First-principles data

At the r2SCAN+rVV10 level, the (101) surface of anatase TiO2, initially clean, following adsorption of 5.2 HCl nm⁻² (1.16 nm² surface cell) (remark: from a provisional projection) shows a mean Cl-Ti ICOHP (added Cl bonded to 1 Ti) of -4.30 eV and a mean Cl-Ti bond order ICOBI (added Cl bonded to 1 Ti) of 0.88.